aqueous equilibrium C6H22N4⁴⁺ ⇌ C6H21N4³⁺ + H⁺, ligand, in any protonation state: triethylenetetramine by r2SCAN-D4/SMD//B3LYP-D4 with no outer waters and a literature proton hydration energy (remark: the same calculation in ωB97M-V/SMD missed its lab check; the method's mean absolute error on like measurements is 3.4 log units) -> pKa (25 °C) 0.9
clean TiN(100) versus NH2/NH-terminated amorphous Si3N4 (4.3 and 4.3 nm⁻², respectively), initial uptake of bis(cyclopentadienyl)ruthenium after the inhibitor bis(dimethylamino)dimethylsilane (100 Pa; a layer with a one-molecule gap in each cell wherever it stays), under 10 Pa of precursor by transition-state theory on optB88-vdW//r2SCAN+rVV10 (no better than guessing on published processes) (remark: r2SCAN+rVV10 missed its lab check on sticking probabilities; first steps on ideal surfaces, not a film's selectivity; one patch of a glass that a learned potential made; the limits are for a further step that takes 1 s or no time; the slab has a lower form; this approach missed its lab check on selectivity; uptake on TiN(100) is rough) -> lower limit of the base-10 logarithm of the rate of uptake on TiN(100) relative to that on Si3N4 at 350 °C 7.7, upper-bound log10 uptake-rate ratio TiN(100)/Si3N4 at 350 °C 10.7
gas-phase electron-impact dissociative ionization TaClBr + e⁻ → Cl⁺ + TaBr + 2e⁻ by B2GP-PLYP-D3(BJ)//ωB97X-D3(BJ) (remark: not checked against measurements; includes a large, rough spin-orbit shift; a ground state's spin is unsure; spin-contaminated) -> thermochemical reaction threshold ΔE(0 K) 18.07 eV
amorphous In-Ga-Zn oxide (In:Ga:Zn = 2:1:1), O atom (bonded to 1 In, 1 Ga and 1 Zn at 1.84 to 2.15 Å), defect-free, quenched sample 4 by r2SCAN with semicore states (remark: such values missed their lab check; a learned potential made the glass) -> ¹⁷O NMR quadrupolar coupling parameter C_Q 5.15 MHz
β-Si3N4, Bi replacing Si (Bi_{Si}), net spin moment: 1 μB for charge 0, 0 μB for charge -1, metastable defect configuration for charge -1 by HISS (remark: one charge is never the lowest (negative U)) -> ΔQ (0/-1) 3.26 amu^½ Å, maximum atomic displacement between charge states 0 and -1 0.25 Å
perovskite polymorph of SrTiO3, (110) epilayer with 0% biaxial strain, sp. gr. R3c by r2SCAN+rVV10 (remark: not checked against measurements; its symmetry isn't settled) -> effective CN of Ti atoms 5.9, max. Ti displacement from ideal site 0.06 Å, max. O displacement from ideal site 0.11 Å
Y,Nb-codoped polar orthorhombic ZrO2 (Pca2₁) with 6.25% Y and 6.25% Nb on the cation sites, (001) film, in-plane biaxial strain 0%, a single quasi-random Zr28Y2Nb2O64 configuration, best (lowest) unconstrained path found for reversing P in 32 f.u. by HSE06 on r2SCAN+rVV10 geometries (remark: not checked against measurements) -> energy barrier for polarization reversal 26.0 meV per formula unit
Si vacancy near the interface of pseudomorphic Si0.5Ge0.5 on Si(001), distance into Si0.5Ge0.5 from interface 1: 2.1 Å, first coordination shell of 2 Ge and 2 Si by HSE06 hybrid DFT (remark: one site in one model) -> total spin moment in charge state -1 1 Bohr magnetons, min. Si-Ge distance across vacancy (charge state -1) 2.80 Å, largest local magnetic moment by Hirshfeld analysis, on Si, charge state -1 0.27 Bohr magnetons
freestanding Hf0.5Zr0.5O2 membrane with (001) faces and 12 cation layers, derived from the monoclinic P21/c polymorph, Hf and Zr ordered on alternating planes, unpassivated by r2SCAN+rVV10 (remark: not checked against measurements) -> mean bond distance from O to its 2 nearest-neighbor cations at the surface where the vacuum level is lower 2.03 Å, mean Bader charge on O atoms coordinated by 2 cations on the lower-vacuum-level face -1.27 e, mean bond distance from O to its 3 nearest-neighbor cations at the surface where the vacuum level is lower 2.05 Å, mean Bader charge on O atoms coordinated by 3 cations on the lower-vacuum-level face -1.28 e, mean bond distance from O to its 4 nearest-neighbor cations at the surface where the vacuum level is lower 2.24 Å, mean Bader charge on O atoms coordinated by 4 cations on the lower-vacuum-level face -1.37 e
the gas-phase dissociation HfHCl⁻ → HfH + Cl⁻ by ωB97M-V//ωB97X-D3(BJ) (remark: not checked against measurements) -> 0 K dissociation energy 2.55 eV
amorphous Al2O3 surface with an F coverage of 7.2 nm⁻², reaction Al* + 3 F* + 3 HBr(g) → Al vacancy + AlBr3(g) + 3 HF(g) at a top Al atom (originally bonded to 2 O and 2 F), 1.11 nm² slab cell by RPBE//r2SCAN+rVV10 (remark: r2SCAN+rVV10 missed its lab check on which materials etch; one patch of a glass that a learned potential made; the surface is metastable, as it has a lower form) -> overall reaction energy, normalised to the number of atoms removed 2.34 eV
SiHCl3 adsorbed on bare anatase TiO2(101), coverage 0.86 per nm², reacted: split into SiHCl2 (on O and Ti) and Cl (on Ti), 1 Si-Cl bond opened by RPBE-D3//r2SCAN+rVV10 (remark: not checked against measurements; other products may be lower) -> reactive adsorption energy relative to the gas-phase molecule (negative = exothermic) -1.30 eV
Si•(O₂Si) dangling bond near the Si(001)/SiO2 boundary in interface model 2, 0.9 Å into the amorphous SiO2 from interface 1, total charge 0, reaction: Si-H + HF → Si-F + H2 by r2SCAN + harmonic transition-state theory (remark: one path at one site in one model; the reactants have a lower arrangement; only H's modes are counted; no tunnelling; not checked against measurements) -> forward H/D kinetic isotope effect at 125 °C 2.9, forward H/D kinetic isotope effect at 400 °C 2.1
gaseous Rh(C2H4)2⁺, singlet, cation of: bis(ethylene)rhodium by ωB97X-D3(BJ) (remark: a ground state's spin is unsure) -> q_Hirshfeld(Rh) 0.58 e, Hirshfeld charge on each ethylene ligand 0.21 e
gas-phase reaction SbI3 + H2O → SbI2(OH) + HI by PBE0-D3(BJ) (remark: not checked against measurements; the saddle lies below the separated products; the barrier from the reactants' complex may be much higher) -> one-step barrier height in enthalpy at 298 K with respect to the free reactants 62.0 kJ mol⁻¹, single-step activation entropy from isolated reactants at T = 298 K, p = 1 bar -138 J/(mol K)
O-bound Ru(CO)3(TMM·H) complex from the reaction of Ru(TMM)(CO)3 (TMM = trimethylenemethane) with surface O-H on amorphous SiO2 having 4.1 OH per nm², reaction Ru(CO)3(tmm·H)* + H2 → RuH(CO)3(tmm·H)* + H* (with that H on an atom that held the fragment), in-plane cell area 1.45 nm² by r2SCAN+rVV10 (remark: a product has no bond to the surface, and might desorb; one patch of a glass that a learned potential made; other bonds change too; the slab has a lower form) -> H–O bond length of the newly formed bond in the product 0.98 Å, Ru–H bond length of the newly formed bond in the product 1.65 Å
one gallium atom incorporated in delta-phase Ni2Si at the silicon lattice site 3.5 Å below the (100) surface terminated by nickel, indexed with b < a < c by rev-vdW-DF2 -> Ga height above the topmost atoms of the clean surface -3.56 Å, Ga displacement from the ideal lattice site 0.05 Å, distance between Ga and the closest Ni atom 2.35 Å, partial charge on Ga from Bader analysis 0.37 e, maximum host-atom displacement 0.08 Å
SH-for-Se substitution in a suspended 2H-WSe2 monolayer by r2SCAN+rVV10+SOC (remark: such values missed their lab check) -> (0/+) level relative to the valence band maximum 0.82 eV, (0/+) level's depth below the conduction band minimum 0.60 eV, CTL (+1/0) w.r.t. vacuum -4.27 eV, (-/0) level relative to the valence band maximum 1.68 eV, (-/0) level's depth below the conduction band minimum -0.27 eV, CTL (0/-1) w.r.t. vacuum -3.41 eV
Nb-Au compound NbAu2 in P6/mmm by PBEsol + Boltzmann transport with electron-phonon scattering (remark: the same calculation in r2SCAN missed its lab check; the lattice has imaginary phonons at 295 K in one or more functionals; the phonons aren't converged) -> phonon-limited electrical resistivity along a at 295 K 24.4 micro-ohm cm, phonon-limited electrical resistivity along c at 295 K 9.31 micro-ohm cm, phonon-limited electrical resistivity at 295 K from the direction-averaged conductivity 15.9 micro-ohm cm, EMFP at 295 K (ρλ product / phonon-limited resistivity) 11.0 nm
gaseous GaCl2(Me-amd)⁻, doublet, rearranged, anion of: dichloro(N,N'-dimethylacetamidinato)gallium by ωB97X-D3(BJ) -> zero-point energy correction 3.646 eV
Zn-site Al near the a-HfO2/a-InGaZn4O7 interface, a-InGaZn4O7 side of interface 1, d = 6.8 Å by HSE06 hybrid DFT (remark: one site in one model; shallow levels aren't counted) -> stable defect charge from VBM to CBM of amorphous InGaZn4O7 1 e
Pca2_1 HfO2 (010) slab in vacuum (6 cation layers), polar axis along c, 2 NH3 adsorbed on each surface per 26 Å² cell by r2SCAN+rVV10 (remark: the same calculation in HSE06 missed its lab check; sensitive to the arrangement of H; the k-mesh can miss a band edge) -> bulk-referenced ionization potential (average of the two surfaces) 5.29 eV
a-InGaZnO4, O atom (bonded to 3 Ga and 1 Zn; 3.10 Å from the defect) at an O vacancy holding two H (charge 0; as two H on metals; the missing O was bonded to 2 In, 1 Ga and 1 Zn; nearest metals Ga at 2.1 Å, In at 2.2 Å, Zn at 2.3 Å, In at 2.5 Å and Zn at 3.2 Å) by HSE06 on r2SCAN geometries (remark: such values missed their lab check; a learned potential made the glass) -> ¹⁷O NMR quadrupolar coupling parameter C_Q 2.20 MHz
F on O's site in amorphous In-Ga oxide (In:Ga = 1:1), at an O site originally bonded to Ga at 1.90 Å, Ga at 1.92 Å, In at 2.24 Å by DD-PBE0 (remark: a learned potential made the glass; not checked against measurements; one site in one model; may include the glass's own relaxation) -> (-/+) level's depth below the conduction band minimum -0.28 eV